Relaxed structures from a DFT study of an As vacancy near the interface of Al2O3 on In-terminated InAs(001)

They can include metastable forms and reference structures, such as a clean host or a free molecule. Learned potentials proposed many of the starting structures, and made any amorphous part.

A periodic cell (Al62As39H2In48O104, charge +1), relaxed in r2SCAN:
255
Lattice="12.2171 0 0 0 12.2171 0 -0.1269 -0.2775 28.9809" pbc="T T T"
In 3.305 5.437 0.012
O 10.147 10.024 0.019
In 2.725 0.165 0.344
In 6.325 8.731 0.495
In 11.953 9.024 0.455
In 6.186 2.958 0.589
In 8.979 6.134 0.576
In 9.222 11.848 0.615
As 1.414 4.155 1.43
As 4.472 7.3 1.641
As 1.475 10.554 1.771
As 10.748 1.322 1.901
As 4.494 1.435 1.905
As 7.424 10.593 1.996
As 7.581 4.533 2.123
As 10.661 7.429 2.093
In 0.123 5.794 3.192
In 3.042 8.957 3.19
In 2.926 2.995 3.293
In 9.149 2.86 3.385
In 9.069 9.065 3.423
In 0.005 12.01 3.422
In 5.936 6.011 3.47
In 6.029 12.147 3.545
As 1.553 7.403 4.772
As 1.547 1.347 4.888
As 4.453 4.414 4.94
As 10.684 4.433 4.855
As 7.537 7.527 4.929
As 4.479 10.484 4.87
As 10.641 10.561 4.961
As 7.756 1.334 5.062
In 0.228 3.13 6.205
In -0.001 8.931 6.302
In 6.051 2.861 6.386
In 9.139 6.006 6.369
In 6.085 9.088 6.444
In 3.011 12.006 6.444
In 3.031 6.018 6.462
In 9.452 -0.057 6.772
As 4.512 1.366 7.938
As 7.541 4.486 7.867
As 10.613 7.52 7.915
As 1.372 10.549 7.889
As 1.482 4.479 8.021
As 4.549 7.559 7.972
As 7.608 10.615 7.98
In 11.727 -0.066 9.02
In 2.978 9.114 9.431
In 2.936 2.822 9.494
In 6.002 5.96 9.508
In 12.046 5.96 9.465
In 9.037 8.995 9.493
In 6.024 12.085 9.495
In 8.794 3.17 9.711
As 1.212 1.276 10.787
As 1.488 7.474 10.832
As 10.613 10.586 10.883
As 4.494 4.346 10.983
As 7.546 7.457 11.038
As 4.459 10.614 11.024
As 7.506 1.406 11.085
As 10.594 4.414 11.097
In 0.025 9.05 12.306
In 2.936 5.938 12.395
In 2.845 -0.04 12.463
In 12.108 2.747 12.547
In 5.986 9.02 12.518
In 9.125 12.061 12.487
In 5.957 2.913 12.683
In 9.078 6.011 12.66
As 1.412 4.409 13.946
As 4.35 7.499 13.912
As 10.84 7.543 13.871
As 7.468 10.668 13.94
As 1.379 10.583 13.97
As 10.632 1.223 14.195
As 4.366 1.368 14.173
As 7.436 4.533 14.201
In 9.186 9.155 15.165
In 8.745 2.592 15.373
In 3.156 3.289 15.53
In -0.005 5.955 15.505
In 2.907 9.141 15.528
In 5.702 6.012 15.648
H 8.232 7.694 15.601
In 11.979 11.677 15.744
In 5.841 11.893 15.712
O 7.145 1.349 15.997
O 4.717 10.088 16.111
O 10.983 9.896 16.263
O 3.986 5.01 16.508
O 10.859 5.124 16.706
O 6.385 7.558 16.91
O 1.374 6.709 16.978
O 3.774 7.695 17.126
O 1.172 0.064 17.223
Al 5.155 8.769 17.212
O 2.368 2.608 17.34
O 8.294 9.799 17.264
O 8.906 2.66 17.416
O 1.727 9.619 17.467
Al 3.018 6.103 17.592
O 9.727 7.718 17.588
Al 7.94 8.063 17.602
Al 9.778 5.939 17.727
Al 7.227 1.359 17.771
O 11.436 1.76 17.776
O 8.13 5.33 17.797
O 5.974 0.081 17.931
Al 0.908 1.674 17.93
Al 10.719 9.189 17.855
Al 1.309 8.066 18.126
O 8.631 0.456 18.432
Al 1.836 11.134 18.387
Al 8.654 10.95 18.529
Al 8.19 3.779 18.568
O 5.7 9.627 18.605
Al 9.959 1.744 18.703
O 6.697 2.79 18.737
O 10.416 10.664 18.799
O 11.983 8.457 18.916
O 3.406 11.46 18.924
Al 2.919 3.128 18.966
O 2.596 4.868 18.953
Al 5.083 11.235 19
O 2.421 7.352 19.294
O 7.553 7.7 19.323
O 5.503 5.131 19.443
O 10.003 5.872 19.471
O 1.575 2.119 19.591
O 9.185 3.036 19.853
Al 6.36 6.508 19.919
O 0.768 11.521 19.879
O 8.027 10.218 19.957
O 4.211 2.641 20.097
Al 5.779 3.543 20.061
Al 6.556 9.166 20.205
Al 11.177 11.511 20.156
O 10.595 0.936 20.3
O 0.223 6.186 20.333
Al 1.933 5.692 20.426
O 5.255 7.831 20.358
O 11.534 3.395 20.459
Al 11.124 5.043 20.527
Al 3.544 7.917 20.54
Al 11.634 7.829 20.575
Al 9.059 6.617 20.831
O 5.536 10.789 20.769
Al 0.814 2.794 21.036
O 9.888 8.164 20.951
O 2.969 9.423 21.24
O 7.458 6.082 21.258
Al 1.531 -0.064 21.411
Al 10.083 2.4 21.356
Al 8.921 9.738 21.435
O 3.085 6.515 21.5
O 10.604 10.535 21.531
O 3.287 0.087 21.625
O 6.688 3.59 21.583
O 1.707 4.223 21.569
O 5.916 1.092 21.666
Al 4.214 1.649 21.653
O 10.117 5.536 21.87
O 7.348 8.815 21.942
Al 4.082 10.654 21.936
O 0.301 8.279 21.973
O 0.826 1.397 22.1
Al 6.594 11.746 22.249
O 8.765 1.687 22.35
O 8.274 11.178 22.344
Al 1.661 9.337 22.521
O 0.846 10.935 22.47
Al 7.068 2.182 22.61
Al 7.087 5.156 22.729
O 3.826 2.709 22.949
O 10.993 2.977 22.911
O 5.278 5.179 22.998
Al 4.03 6.419 22.963
Al 11.422 10.768 23.105
O 4.824 7.93 23.168
O 5.362 10.939 23.18
Al 8.982 0.211 23.445
Al 1.504 4.574 23.351
O 0.135 5.615 23.409
Al 6.537 8.165 23.396
O 10.856 0.223 23.508
O 8.472 4.353 23.52
Al 12.074 1.7 23.645
Al 10.447 4.972 23.584
O 3.02 10.397 23.609
O 7.158 0.588 23.794
Al 0.025 7.43 23.798
O 1.801 8.224 23.849
Al 4.793 3.745 23.922
O 2.846 5.567 24.04
O 7.231 6.629 23.988
O 6.348 2.864 24.191
O 11.505 9.374 24.185
O 1.074 3.136 24.272
O 10.48 6.738 24.301
Al 4.268 11.32 24.458
O 8.949 11.348 24.947
O 6.587 9.09 24.98
O 4.503 0.695 25.072
Al 8.354 3.634 25.122
Al 2.697 9.17 25.069
O 0.659 0.889 25.237
Al 6.501 1.291 25.339
O 10.091 4.138 25.331
Al 7.509 10.476 25.543
O 4.523 4.533 25.558
Al 3.41 5.948 25.719
O 0.381 7.513 25.696
Al 7.347 6.416 25.78
O 3.595 7.745 25.782
O 4.231 10.161 25.794
O 8.19 2.015 25.9
Al 1.331 2.455 25.872
Al 12.013 9.271 25.904
Al 10.482 6.906 26.034
O 1.464 10.136 26.019
O 7.284 4.635 26.168
Al 5.228 8.441 26.189
O 6.473 11.746 26.234
O 11.416 10.917 26.422
Al 0.716 11.772 26.416
O 8.779 7.125 26.502
Al 9.736 11.19 26.536
Al 4.117 1.406 26.644
O 5.883 6.882 26.585
O 5.666 2.255 26.73
O 2.781 2.399 26.748
Al 5.692 4.057 26.778
Al 10.92 4.028 26.861
O 8.464 9.978 26.935
O 0.191 3.108 27.018
O 10.774 8.436 26.975
O 2.307 5.636 27.061
O 11.418 5.707 27.073
Al 5.134 10.99 27.124
Al 0.775 6.587 27.174
Al 8.748 1.79 27.6
O 9.566 0.232 27.697
O 5.532 9.411 27.738
O 4.071 -0.013 27.763
Al 9.124 8.577 27.77
O 10.067 2.913 27.944
O 0.994 0.343 28.006
H 9.121 5.049 28.087
O 5.049 4.258 28.415
O 0.99 7.546 28.568
In 11.944 2.012 28.789
O 7.584 1.546 28.853
O 8.051 7.739 28.956

A periodic cell (Al62As39H2In48O104, charge -2, net moment 1 μB), relaxed in r2SCAN:
255
Lattice="12.2171 0 0 0 12.2171 0 -0.1269 -0.2775 28.9809" pbc="T T T"
In 3.28 5.449 0.05
O 10.195 9.947 0.004
In 2.674 0.185 0.344
In 6.341 8.759 0.539
In 11.967 8.953 0.631
In 6.163 3.029 0.676
In 8.989 6.158 0.663
In 9.326 11.762 0.681
As 1.355 4.195 1.465
As 4.464 7.32 1.648
As 1.459 10.573 1.821
As 10.753 1.324 1.938
As 4.409 1.48 1.871
As 7.449 10.595 2.027
As 7.59 4.575 2.189
As 10.638 7.394 2.263
In 3.001 8.94 3.234
In 2.844 2.996 3.337
In 0.024 5.676 3.432
In 9.16 2.892 3.48
In 5.92 6.053 3.52
In 0.007 12.023 3.527
In 5.925 12.158 3.463
In 9.081 9.116 3.578
As 1.477 7.436 4.825
As 1.515 1.397 4.947
As 7.554 1.38 4.941
As 4.369 4.473 4.926
As 4.497 10.444 4.853
As 7.551 7.506 4.997
As 10.772 4.168 5.14
As 10.553 10.711 5.108
In 5.987 2.951 6.375
In 9.125 5.877 6.4
In 12.128 8.993 6.356
In 3.032 12.018 6.383
In 2.929 6.009 6.507
In 6.056 9.053 6.495
In 12.176 2.457 6.849
In 9.168 0.274 6.852
As 4.513 1.372 7.937
As 7.563 4.394 7.929
As 10.606 7.461 7.924
As 1.423 10.563 7.878
As 1.419 4.413 7.97
As 4.532 7.501 7.985
As 7.545 10.628 7.968
In 12.127 0.313 8.976
In 9.107 2.5 9.118
In 2.982 9.087 9.421
In 9.105 9.082 9.42
In 3.005 2.941 9.465
In 12.026 5.845 9.489
In 6.092 5.953 9.49
In 6.017 12.096 9.542
As 10.703 10.798 10.69
As 1.435 7.477 10.807
As 1.412 1.409 10.936
As 10.436 4.22 10.909
As 7.52 1.48 11.03
As 4.542 4.419 11.011
As 7.619 7.509 10.989
As 4.448 10.591 11.036
In -0.023 9.148 12.183
In 9.11 -0.119 12.375
In 2.913 5.976 12.371
In 2.935 -0.025 12.521
In 12.057 2.844 12.493
In 9.128 5.93 12.505
In 6.026 9.014 12.473
In 6.008 2.926 12.645
As 10.838 7.55 13.754
As 1.402 4.441 13.947
As 4.38 7.502 13.893
As 1.39 10.574 13.929
As 7.518 10.658 13.902
As 10.642 1.222 14.148
As 4.438 1.389 14.209
As 7.485 4.544 14.184
In 9.229 9.134 15.104
In 8.772 2.58 15.351
In 3.155 3.29 15.495
In -0.015 6.018 15.46
In 2.926 9.143 15.468
In 5.728 5.997 15.605
H 8.28 7.704 15.672
In 11.993 11.667 15.673
In 5.894 11.872 15.681
O 7.194 1.326 16.004
O 4.714 10.094 16.119
O 10.996 9.886 16.249
O 3.997 5.004 16.491
O 10.868 5.196 16.699
O 6.37 7.56 16.895
O 1.373 6.709 16.982
O 1.15 0.078 17.214
O 3.75 7.697 17.157
Al 5.137 8.762 17.205
O 8.263 9.835 17.245
O 2.379 2.619 17.334
O 8.927 2.67 17.414
Al 3.017 6.086 17.545
O 1.743 9.637 17.465
O 9.726 7.751 17.629
Al 7.937 8.095 17.553
Al 9.781 5.974 17.737
Al 7.25 1.354 17.767
O 11.459 1.834 17.814
O 8.14 5.344 17.831
Al 10.744 9.198 17.842
O 6.008 0.072 17.943
Al 0.923 1.69 17.919
Al 1.344 8.079 18.114
O 8.654 0.467 18.447
Al 1.841 11.154 18.365
Al 8.652 10.957 18.515
Al 8.208 3.78 18.563
O 5.663 9.621 18.609
Al 9.973 1.762 18.705
O 6.718 2.788 18.735
O 10.417 10.666 18.79
Al 2.935 3.14 18.95
O 2.609 4.881 18.945
O 12.004 8.463 18.903
O 3.404 11.503 18.918
Al 5.08 11.242 18.985
O 2.396 7.369 19.336
O 7.537 7.727 19.288
O 5.512 5.13 19.439
O 10.024 5.883 19.481
O 1.599 2.128 19.593
O 9.201 3.051 19.862
Al 6.379 6.512 19.885
O 0.77 11.533 19.869
Al 5.793 3.543 20.048
O 8.027 10.228 19.95
O 4.225 2.645 20.084
Al 11.178 11.515 20.141
Al 6.557 9.163 20.182
O 10.602 0.939 20.306
O 0.227 6.178 20.341
Al 1.945 5.715 20.414
O 5.265 7.821 20.366
O 11.548 3.389 20.495
Al 11.134 5.035 20.532
Al 3.556 7.917 20.545
Al 11.644 7.828 20.551
Al 9.081 6.604 20.848
O 5.538 10.797 20.762
Al 0.845 2.803 21.034
O 9.895 8.157 20.956
O 7.469 6.078 21.236
O 2.982 9.431 21.23
Al 1.53 -0.05 21.397
Al 10.09 2.397 21.365
Al 8.921 9.735 21.422
O 3.102 6.512 21.506
O 10.604 10.536 21.514
O 3.287 0.096 21.617
Al 4.222 1.653 21.64
O 6.696 3.585 21.574
O 1.726 4.236 21.568
O 5.919 1.09 21.662
O 10.118 5.51 21.877
O 0.306 8.292 21.948
O 7.352 8.81 21.931
Al 4.083 10.665 21.927
O 0.825 1.407 22.1
Al 6.596 11.738 22.241
O 8.766 1.674 22.346
O 8.277 11.167 22.347
Al 1.663 9.346 22.498
O 0.846 10.944 22.453
Al 7.073 2.178 22.608
Al 7.089 5.147 22.711
O 3.825 2.713 22.931
O 10.974 2.979 22.942
O 5.284 5.167 23
Al 4.039 6.413 22.97
Al 11.423 10.767 23.087
O 4.831 7.923 23.174
O 5.364 10.929 23.172
Al 1.523 4.584 23.356
O 0.149 5.618 23.407
Al 6.544 8.159 23.386
Al 8.976 0.198 23.455
O 10.849 0.216 23.499
O 8.458 4.332 23.52
Al 10.456 4.949 23.588
O 3.016 10.403 23.596
Al 12.071 1.703 23.65
O 7.156 0.576 23.788
Al 0.037 7.434 23.8
O 1.809 8.226 23.815
Al 4.791 3.732 23.926
O 7.241 6.618 23.96
O 2.862 5.574 24.055
O 6.341 2.846 24.177
O 11.509 9.375 24.162
O 1.08 3.142 24.267
O 10.485 6.73 24.28
Al 4.27 11.303 24.454
O 4.485 0.683 25.048
O 6.585 9.076 24.972
O 8.935 11.336 24.961
Al 8.346 3.618 25.128
Al 2.664 9.172 25.064
O 0.624 0.905 25.23
Al 6.493 1.277 25.334
O 10.076 4.145 25.337
O 4.512 4.498 25.558
Al 7.498 10.457 25.556
Al 3.447 5.954 25.746
O 0.42 7.543 25.679
Al 7.307 6.38 25.755
O 3.556 7.761 25.783
O 4.222 10.147 25.786
O 8.188 1.994 25.892
Al 1.314 2.464 25.878
Al 11.987 9.271 25.897
Al 10.427 6.882 26.009
O 1.439 10.16 25.992
O 7.26 4.608 26.165
Al 5.2 8.436 26.172
O 6.45 11.726 26.223
O 11.387 10.922 26.414
Al 0.683 11.785 26.413
O 5.799 6.833 26.486
O 8.73 7.079 26.484
Al 4.103 1.375 26.634
Al 9.707 11.176 26.565
O 5.644 2.229 26.695
O 2.772 2.374 26.726
Al 5.671 4.016 26.79
Al 10.911 4.032 26.872
O 10.714 8.427 26.875
O 8.441 9.954 26.949
O 0.193 3.135 27.023
O 11.42 5.717 27.021
O 2.312 5.654 27.067
Al 5.12 10.966 27.131
Al 0.772 6.603 27.155
Al 8.723 1.784 27.621
O 4.044 -0.044 27.745
O 9.485 0.196 27.738
O 5.533 9.379 27.723
Al 9.124 8.549 27.766
O 10.07 2.885 27.923
O 0.961 0.359 27.987
H 9.264 5.096 28.181
O 5.024 4.258 28.411
O 0.938 7.564 28.55
O 7.513 1.667 28.821
In 11.961 2.059 28.844
O 8.035 7.716 28.931

A periodic cell (Al62As39H2In48O104, charge +2, net moment 1 μB), relaxed in r2SCAN:
255
Lattice="12.2171 0 0 0 12.2171 0 -0.1269 -0.2775 28.9809" pbc="T T T"
In 3.279 5.404 -0.002
O 10.11 10.005 0.055
In 2.694 0.147 0.312
In 11.928 9.003 0.417
In 6.169 2.918 0.538
In 8.947 6.096 0.509
In 6.29 8.68 0.456
In 9.163 11.851 0.581
As 1.377 4.146 1.43
As 4.438 7.27 1.626
As 1.451 10.53 1.741
As 10.723 1.295 1.877
As 4.401 1.469 1.85
As 10.658 7.347 2.032
As 7.381 10.56 1.95
As 7.551 4.515 2.071
In 0.088 5.738 3.227
In 2.996 8.922 3.158
In 9.193 2.913 3.309
In 2.858 3.001 3.313
In 9.049 8.984 3.291
In 5.92 5.992 3.438
In 0.036 12.039 3.381
In 5.875 12.108 3.383
As 7.54 1.425 4.816
As 1.499 7.405 4.772
As 4.448 10.444 4.832
As 10.661 10.482 4.84
As 1.487 1.369 4.923
As 10.714 4.34 4.918
As 4.418 4.422 4.922
As 7.535 7.508 4.889
In 8.805 11.774 6.104
In 9.129 5.957 6.305
In 12.159 8.891 6.339
In 5.985 2.883 6.398
In 2.955 5.978 6.441
In 6.015 9.003 6.406
In 3.015 12.022 6.37
In -0.023 2.834 6.494
As 7.549 4.471 7.847
As 1.449 10.5 7.838
As 4.493 1.35 7.929
As 10.606 7.441 7.91
As 1.438 4.426 7.996
As 4.525 7.488 7.957
As 7.519 10.541 7.998
In 9.105 8.979 9.447
In 3.039 9.086 9.436
In 0.047 12.03 9.436
In 3.01 2.915 9.467
In 12.099 5.939 9.487
In 6.053 5.971 9.499
In 6.008 12.123 9.516
In 8.837 3.209 9.705
As 1.51 7.492 10.839
As 10.613 10.602 10.892
As 1.431 1.418 10.98
As 4.551 4.385 10.999
As 7.591 7.487 11.021
As 4.486 10.611 11.04
As 7.54 1.429 11.062
As 10.622 4.429 11.124
In 0.053 9.057 12.33
In 2.973 5.967 12.404
In 9.136 -0.111 12.506
In 6.026 9.021 12.527
In 2.964 -0.044 12.585
In 12.109 2.799 12.637
In 6.003 2.93 12.691
In 9.101 6.036 12.671
As 4.388 7.514 13.924
As 10.86 7.563 13.884
As 7.493 10.688 13.937
As 1.454 4.45 13.97
As 1.4 10.594 13.993
As 10.649 1.233 14.223
As 4.448 1.406 14.235
As 7.466 4.554 14.211
In 9.195 9.17 15.177
In 8.772 2.621 15.401
In 0.016 5.976 15.521
In 2.924 9.145 15.55
In 3.184 3.315 15.559
H 8.232 7.708 15.551
In 5.728 6.022 15.674
In 5.885 11.896 15.743
In 11.996 11.685 15.776
O 7.19 1.355 16.015
O 4.742 10.102 16.109
O 10.995 9.903 16.269
O 4.01 5.032 16.533
O 10.852 5.143 16.688
O 6.413 7.581 16.91
O 1.39 6.728 16.982
O 3.798 7.712 17.117
O 1.195 0.072 17.232
Al 5.178 8.786 17.213
O 2.379 2.618 17.348
O 8.303 9.82 17.267
O 8.933 2.685 17.437
O 1.737 9.629 17.479
Al 3.034 6.128 17.621
O 9.725 7.734 17.582
Al 7.947 8.091 17.632
Al 9.776 5.952 17.723
Al 7.248 1.373 17.79
O 11.449 1.755 17.775
O 8.129 5.339 17.796
O 6.001 0.087 17.945
Al 0.921 1.681 17.94
Al 10.726 9.2 17.862
Al 1.312 8.078 18.136
O 8.65 0.473 18.448
Al 1.853 11.143 18.403
Al 8.664 10.967 18.539
Al 8.2 3.795 18.586
O 5.717 9.637 18.61
Al 9.978 1.759 18.718
O 6.709 2.804 18.744
O 10.426 10.676 18.803
O 11.986 8.462 18.921
O 3.424 11.472 18.927
Al 2.927 3.135 18.976
O 2.599 4.873 18.962
Al 5.1 11.245 19.011
O 2.445 7.354 19.279
O 7.559 7.707 19.339
O 5.504 5.141 19.447
O 10.007 5.881 19.467
O 1.583 2.124 19.598
O 9.192 3.049 19.87
Al 6.362 6.516 19.93
O 0.779 11.527 19.887
O 8.036 10.222 19.958
O 4.219 2.646 20.1
Al 5.782 3.552 20.066
Al 6.561 9.174 20.217
Al 11.186 11.519 20.164
O 10.609 0.946 20.311
O 0.229 6.191 20.33
Al 1.934 5.687 20.436
O 5.258 7.841 20.362
O 11.543 3.401 20.457
Al 11.128 5.047 20.523
Al 3.548 7.924 20.542
Al 11.634 7.832 20.581
Al 9.064 6.62 20.837
O 5.543 10.791 20.776
Al 0.817 2.795 21.041
O 9.89 8.168 20.955
O 2.966 9.427 21.239
O 7.462 6.086 21.264
Al 1.535 -0.061 21.425
Al 10.087 2.409 21.367
Al 8.925 9.744 21.44
O 3.082 6.524 21.501
O 10.607 10.54 21.535
O 3.291 0.088 21.63
O 6.688 3.596 21.59
O 1.71 4.225 21.576
O 5.919 1.096 21.666
Al 4.218 1.651 21.655
O 10.121 5.538 21.868
O 7.351 8.821 21.947
Al 4.083 10.655 21.939
O 0.302 8.281 21.977
O 0.829 1.401 22.108
O 8.274 11.186 22.342
Al 6.594 11.751 22.253
O 8.767 1.694 22.356
Al 1.661 9.34 22.526
O 0.844 10.937 22.479
Al 7.069 2.187 22.613
Al 7.086 5.161 22.733
O 10.997 2.985 22.916
O 3.827 2.708 22.951
O 5.276 5.185 22.999
Al 4.028 6.425 22.964
Al 11.42 10.77 23.111
O 4.822 7.936 23.17
O 5.361 10.945 23.185
Al 8.981 0.216 23.443
Al 1.499 4.577 23.356
O 0.131 5.618 23.411
Al 6.537 8.169 23.397
O 10.855 0.227 23.515
O 8.472 4.358 23.521
Al 12.075 1.704 23.65
Al 10.444 4.972 23.585
O 3.018 10.399 23.608
O 7.156 0.593 23.796
Al 0.018 7.431 23.796
Al 4.792 3.748 23.919
O 1.793 8.227 23.858
O 2.841 5.572 24.037
O 7.228 6.633 23.991
O 6.347 2.869 24.199
O 11.496 9.372 24.189
O 1.073 3.142 24.281
O 10.474 6.738 24.305
Al 4.263 11.328 24.457
O 8.943 11.346 24.94
O 6.585 9.091 24.982
O 4.504 0.703 25.077
Al 8.345 3.636 25.121
Al 2.698 9.172 25.07
O 0.66 0.892 25.235
Al 6.495 1.292 25.34
O 10.084 4.134 25.334
Al 7.505 10.478 25.543
O 4.515 4.535 25.556
Al 3.398 5.945 25.715
O 0.363 7.506 25.701
Al 7.349 6.423 25.781
O 3.594 7.741 25.783
O 4.226 10.163 25.789
O 8.18 2.017 25.906
Al 1.326 2.458 25.879
Al 12.012 9.268 25.905
Al 10.487 6.911 26.037
O 1.462 10.134 26.021
O 7.277 4.641 26.165
Al 5.226 8.439 26.182
O 6.471 11.747 26.238
O 11.413 10.911 26.418
Al 0.71 11.77 26.404
O 8.781 7.138 26.501
Al 9.736 11.194 26.52
Al 4.111 1.409 26.648
O 5.892 6.891 26.602
O 5.663 2.258 26.748
O 2.772 2.399 26.765
Al 5.685 4.067 26.774
Al 10.906 4.027 26.866
O 8.466 9.985 26.937
O 0.176 3.105 27.021
O 10.78 8.438 27.003
O 2.294 5.622 27.052
O 11.406 5.705 27.086
Al 5.127 10.989 27.118
Al 0.768 6.576 27.175
Al 8.746 1.782 27.596
O 9.583 0.234 27.685
O 5.521 9.409 27.729
O 4.062 -0.018 27.758
Al 9.112 8.577 27.773
O 0.97 0.338 27.996
O 10.053 2.914 27.956
H 9.062 5.021 28.013
O 5.038 4.256 28.412
O 0.997 7.531 28.572
In 11.923 1.999 28.779
O 7.589 1.489 28.856
O 8.036 7.723 28.952
